DFT results

Cl-covered Si(001)-2×1 with rebonded SB steps, reaction H2(g) + Cl* → H* + HCl(g) (exchange with a surface group; the two bonds swap partners) at a surface Si atom that is rebonded to a step, 4.73 nm² cell by r2SCAN+rVV10 => H-Si internuclear distance across the new bond in the optimized product structure 1.49 Å